First-principles data

[WC] GeN4SiSn [Cm, #8], -1% (001) biaxial strain: computed band gap = 1.1 eV
[r2SCAN] Cd4P2Se [P-6m2, #187]: density = 5.039 g/cm³, mean distance to the nearest neighbour = 2.513 Å, lattice constant a = 4.468 Å, lattice constant c = 11.26 Å, mean distance from the P site to its 4 nearest neighbours = 2.545 Å